Computed values

DFT (r2SCAN) run on Sc5RuGa2 in Pbam, 99Ru Mössbauer spectrum finished: Ru Mössbauer shift δ (w.r.t. Ru metal) = 0.26 mm/s, Ru quadrupole interaction eQV_zz = -0.95 mm/s, V_zz at the Ru nucleus = -12.3 ×10²¹ V/m², η of the EFG at Ru = 0.25
DFT (r2SCAN) run on Sr10InRu4O20 in I4/m, 99Ru Mössbauer spectrum finished: Ru Mössbauer shift δ (w.r.t. Ru metal) = -0.19 mm/s, Ru quadrupole interaction eQV_zz = 0.27 mm/s, V_zz at the Ru nucleus = 3.48 ×10²¹ V/m², η of the EFG at Ru = 0.40
DFT (r2SCAN) run on Li3Ni2RuO6 in C2/m, 99Ru Mössbauer spectrum finished: Ru Mössbauer shift δ (w.r.t. Ru metal) = 0.03 mm/s, Ru quadrupole interaction eQV_zz = -0.12 mm/s, V_zz at the Ru nucleus = -1.51 ×10²¹ V/m², η of the EFG at Ru = 0.68
DFT (r2SCAN) run on Y11Ru4In9 in Cmmm, 99Ru Mössbauer spectrum finished: Ru Mössbauer shift δ (w.r.t. Ru metal) = -0.15 mm/s, Ru quadrupole interaction eQV_zz = 0.48 mm/s, V_zz at the Ru nucleus = 6.21 ×10²¹ V/m², η of the EFG at Ru = 0.63